r2SCAN+D3(BJ) run on 1T-HfS₂, two-dimensional structure, 1-layer-thick film finished: ionization energy = 6.70 eV
PBEsol run on AgAlSSe (010) surface [Cc], 12.5 Å thick film finished: ionization energy = 5.81 eV
HSE06@PBE run on BaTaSbO₆ (11-20) surface [P312], 8.1 Å thick film finished: ionization energy = 8.54 eV
r2SCAN run on PbCdSSe (11-20) surface [P3m1], 8.1 Å thick film finished: ionization energy = 5.59 eV
PBEsol+D3(BJ) run on Li₂ClF (110) surface [P4/mmm], 11.9 Å thick film (remark: doubtful: the cells may differ in a second way, such as a distortion that only some of them made, so their differences needn't come from the stated change) finished: ionization energy = 7.33 eV
r2SCAN run on YSc₂InN₄ (100) surface [I4/mmm], 7.0 Å thick film finished: ionization energy = 3.78 eV
HSE06@PBE run on SnMgO2 [P21/m], (010) surface, 3.5 Å film finished: ionization energy = 5.51 eV
rev-vdW-DF2 run on GeSb₂Se₄, Bi-on-Sb substitution (Bi_Sb) (site 2 of 2) in a sheet, 1 out of 8 (remark: doubtful) finished: ionization energy = 5.83 eV
PBEsol run on SnGe₂SeTe₂ (11-20) surface [P3m1], 8.4 Å thick film finished: ionization energy = 4.69 eV
HSE06 run on ordered PbS₀.₅Se₀.₅ (110) surface [P4mm], 12.3 Å thick film finished: ionization energy = 4.72 eV
PBE+D3(BJ) run on ZrSeTe [R3m], two-dimensional structure, layer count 3 (remark: doubtful) finished: ionization energy = 5.47 eV
HSEsol run on cotunnite-type BaH₂ (001) surface, 3.9 Å thick film finished: ionization energy = 4.41 eV
rev-vdW-DF2 run on 2H-WTe₂ [P6₃/mmc], two-dimensional structure, layer count 4 finished: ionization energy = 4.88 eV
PBE run on CuPt-ordered GaP₀.₅As₀.₅ (11-20) surface [R3m], 8.0 Å thick film finished: ionization energy = 5.15 eV
LDA run on GeSb₂Se₂Te₂ [R3m], two-dimensional structure, 1-layer-thick film (remark: doubtful) finished: ionization energy = 4.90 eV
PBE run on ordered GeS₀.₂₅Se₀.₇₅, neutral Se vacancy (V_Se) (site 2 of 3) in a sheet, 32-atom host supercell (remark: doubtful: the k-points may have missed a band edge, or a crossing of bands) finished: ionization energy = 4.38 eV